First-principles data

According to r²SCAN, Bi₂RaF₈ in C2/m, no. 12 has a volume of 15.6 Å^3/atom.

According to r²SCAN, In₈PdY₂ in P4/mmm, no. 123 has a volume of 23.8 Å^3/atom.

At the r2SCAN+U level, Ni₂PbGeO₆ in R3, no. 146 shows a volume of 10.7 Å^3/atom.

At the r2SCAN+U level, UK₃Br₆ in P2₁/c, no. 14 shows a volume of 37.6 Å^3/atom.

At the r2SCAN+rVV10 level, Ce₄B₄I₅ in C2/m, no. 12 shows a volume of 30.5 Å^3/atom.

According to r²SCAN, SnAl₃Zn₄Ba₂ in P4̄m2, no. 115 has a volume of 23.2 Å^3/atom.

According to r²SCAN, In₃ZnBa₃ in C2/m, no. 12 has a volume of 36.1 Å^3/atom.

According to r2SCAN+rVV10, C₁₂H₁₂N₄ in P2₁/c, no. 14 has a volume of 8.5 Å^3/atom.

According to r²SCAN, Mg3Ag7Zn2 in I4/mmm has a volume of 16.9 Å^3/atom.

At the r²SCAN level, In₅Au₂Ba in C2/m, no. 12 shows a volume of 25.7 Å^3/atom.

According to r²SCAN, Ho5Ir3 in P63/mcm has a volume of 22.6 Å^3/atom.

According to r2SCAN+rVV10, Ba2OS in R-3m has a volume of 26.2 Å^3/atom.